Computed values

Calculations on the Σ13 (31-40)[0001] symmetric tilt grain boundary in hcp Zr with PBEsol (remark: the same calculation in r2SCAN missed its lab check; may depend on the cell's size; the boundary is a wide layer) yield an excess energy of the grain boundary per unit area of 0.459 J m⁻².
With r2SCAN, we obtain for the Σ37 (743)[-111] symmetric tilt grain boundary in diamond-cubic Si (remark: not checked against measurements) a perfect-crystal cleavage energy for the planes of the boundary of 3.28 J m⁻².
With rev-vdW-DF2//r2SCAN+rVV10, we obtain for the etch step *W + *O → WO(g) (the W is an adatom, and takes O from the terrace) on W(110) whose terrace holds 0.9 O atoms per nm² (cell area 1.13 nm²) (remark: not checked against measurements; a higher saddle may lie on the way; its electronic state is in doubt) a max_(i<j) (Ej − Ei) along the reaction path, including desorption of 6.89 eV.
With r2SCAN on r2SCAN+rVV10 geometries, we obtain for an isolated slab with 6 metal-atom layers built from bulk P21/c HfO2 in the (001) orientation (2×1 cell, bare, doped with 2 La for Hf and 1 O vacancy per 53 Å² cell, dopants in the second cation layer) (remark: the same calculation in r2SCAN+rVV10 missed its lab check; the doped film is only metastable with the dopants in the middle) a segregation energy relative to the film center (negative if favorable) of -0.428 eV per La.